Simulation summary

With DFT-r2SCAN, we obtain for the (111) surface plane of L12 NiFe$_{3}$ a work function of 4.91 eV.
Calculations on Hf15SiO32 (space group P-4m2) with DFT-HSE06 yield a calculated band gap of 6.01 eV.
Calculations on MnNb$_{2}$B$_{2}$ (space group P4/mbm) with DFT-r2SCAN yield a density of 7.56 g/cm³, an energy above competing phases of 46 meV/atom, a cohesive energy of 6.31 eV/atom and a states at Fermi level of 0.59 per eV per atom.
Calculations on Al$_{5}$Fe (space group I4/mcm) with DFT-r2SCAN yield a net moment of 0.00 μB per atom.